Calculated properties

Mg₃Zr₄ intermetallic in P6₃/m, neutral magnesium vacancy defect, 28-atom cell, Zr-rich | DFT-r2SCAN | energy of formation 2.0 eV
Ga₂BAs₂Sb in Imm2, (100) face, 5.8 Å film | HSEsol+SOC | computed min. direct gap 0.954 eV
Nb₅GaSn₂ intermetallic in C2/c | HSE03 | DOS within ~0.4 eV of EF 0.505 states/eV per atom
scandium indium sulfide (Sc₈InS₄) in I4/m, (101) face, 10.3 Å film | DFT-HSE06 (remark: doubtful: it includes the strain energy of another functional's geometry) | E_surf 1.3 J m-2